{"compound": "AcAt₃", "system": "slab model of the (0001) surface, about 12 Å thick", "method": "optB86b-vdW", "E_vac − E_VBM [eV]": 5.60}
{"compound": "Ag₂CdP₂S₆", "space_group": "C2/c, #15", "system": "2D slab, 2 layers", "method": "HSE03", "E_vac − E_VBM [eV]": 6.65}
{"compound": "CsAcS₂", "space_group": "R3m, #160", "system": "(112̄0) surface, 6.6 Å film", "method": "r²SCAN", "E_vac − E_VBM [eV]": 3.95}
{"compound": "RbLiO", "space_group": "Pnma, #62", "system": "(100) surface, 9.7 Å film", "method": "HSE", "E_vac − E_VBM [eV]": 3.02}
{"compound": "NaLiBe₂P₂", "space_group": "P3̄m1, #164", "system": "(112̄0) surface, 9.1 Å film", "method": "HSE", "E_vac − E_VBM [eV]": 5.02}
{"compound": "SbAt₃", "space_group": "R3̄, #148", "system": "2D slab, 2 layers", "method": "HSE06+D3(BJ)", "E_vac − E_VBM [eV]": 6.14}
{"compound": "Lu2TiO5", "space_group": "Cmcm", "system": "(001) surface, 15.4 Å film", "method": "GGA-PBEsol", "E_vac − E_VBM [eV]": 4.36}
{"compound": "CdHg₄SeTe₄", "space_group": "Imm2, #44", "system": "(010) surface, 4.6 Å film", "method": "HSE", "E_vac − E_VBM [eV]": 5.54}
{"compound": "W₂SnS₄Se₂", "system": "2D slab", "method": "GGA-PBEsol", "remark": "doubtful", "E_vac − E_VBM [eV]": 5.43}
{"compound": "HgZnSSe", "space_group": "Pm, #6", "system": "(010) surface, 18.1 Å film", "method": "HSE", "E_vac − E_VBM [eV]": 6.05}
{"compound": "BeHgS₂", "space_group": "Pmn2₁, #31", "system": "(010) surface, 22.9 Å film", "method": "HSE", "E_vac − E_VBM [eV]": 5.96}
{"compound": "ZrSn₂S₂Se₄", "space_group": "C2/m, #12", "system": "2D slab, 1 layer", "method": "mTASK", "E_vac − E_VBM [eV]": 6.27}
{"compound": "CuCoS₂", "space_group": "R3̄m, #166", "system": "(112̄0) surface, 11.6 Å film", "method": "HISS", "E_vac − E_VBM [eV]": 6.52}
{"compound": "germanium ditelluride", "space_group": "I4̄2d, #122", "system": "(110) surface, 12.4 Å film", "method": "LDA", "E_vac − E_VBM [eV]": 5.14}
{"compound": "In₄AlP₂Sb₃", "space_group": "Cm, #8", "system": "(010) surface, 4.4 Å film", "method": "GGA-PBEsol", "E_vac − E_VBM [eV]": 5.10}
{"compound": "SrSn₂Te₃", "space_group": "Pmc2₁, #26", "system": "(110) surface, 12.1 Å film", "method": "BEEF-vdW", "E_vac − E_VBM [eV]": 4.69}
{"compound": "yttrium sesquioxide", "system": "slab model of the (001) surface, about 13 Å thick, with Sc for the outermost Y", "method": "r²SCAN", "E_vac − E_VBM [eV]": 5.68}
{"compound": "Li2PtF6", "space_group": "P42/mnm", "system": "(100) surface, 7.0 Å film", "method": "r²SCAN", "E_vac − E_VBM [eV]": 8.15}
{"compound": "dicobalt diphosphate", "space_group": "P2₁/c, #14", "system": "(010) surface, 9.7 Å film", "method": "GGA-PBEsol", "remark": "not the ground state", "E_vac − E_VBM [eV]": 5.62}
{"compound": "CuAlSe2", "space_group": "P42/m", "system": "(101) surface, 8.3 Å film", "method": "PBEsol+D3(BJ)", "E_vac − E_VBM [eV]": 5.75}
{"compound": "Sr2ZnNAs", "space_group": "P21/m", "system": "(100) surface, 13.0 Å film", "method": "r²SCAN", "E_vac − E_VBM [eV]": 2.23}
{"compound": "BaN₃Cl", "space_group": "P2₁/m, #11", "system": "(010) surface, 6.7 Å film", "method": "HISS", "E_vac − E_VBM [eV]": 6.76}
{"compound": "CdSnZn2Te4", "space_group": "I-4", "system": "(100) surface, 13.0 Å film", "method": "GGA-PBEsol", "remark": "doubtful: the cells may differ in a second way, such as a distortion that only some of them made, so their differences needn't come from the stated change", "E_vac − E_VBM [eV]": 4.91}
{"compound": "Ge2SeTe", "space_group": "Pmc21", "system": "sheet, 2 layers", "method": "MS1", "remark": "doubtful", "E_vac − E_VBM [eV]": 4.19}
{"compound": "Ti₂V₂GaS₈", "space_group": "Imm2, #44", "system": "(110) surface, 14.5 Å film", "method": "HSE", "E_vac − E_VBM [eV]": 5.89}
{"compound": "niobium oxydibromide", "system": "point defect Sb_Nb in a sheet, 1 in 8", "method": "r²SCAN+SOC", "E_vac − E_VBM [eV]": 5.66}
{"compound": "Cs₂AgNbS₄", "space_group": "Fddd, #70", "system": "(010) surface, 14.1 Å film", "method": "GGA-PBEsol", "E_vac − E_VBM [eV]": 4.68}
{"compound": "BeZnS₂", "space_group": "Pmn2₁, #31", "system": "(010) surface, 14.5 Å film", "method": "r²SCAN", "E_vac − E_VBM [eV]": 6.22}
{"compound": "HfZr₂S₃Se₃", "space_group": "R3, #146", "system": "2D slab, 3 layers", "method": "r²SCAN+D3(BJ)", "remark": "doubtful", "E_vac − E_VBM [eV]": 6.21}
{"compound": "ZrSHCl", "space_group": "R3m, #160", "system": "2D slab, 1 layer", "method": "LDA", "remark": "doubtful", "E_vac − E_VBM [eV]": 6.86}
{"compound": "BaAl₂Te₄", "space_group": "P4/nbm, #125", "system": "(100) surface, 12.7 Å film", "method": "BEEF-vdW", "E_vac − E_VBM [eV]": 5.69}
{"compound": "diyttrium tritelluride", "space_group": "Fddd, #70", "system": "(001) surface, 12.9 Å film", "method": "AM05", "E_vac − E_VBM [eV]": 4.79}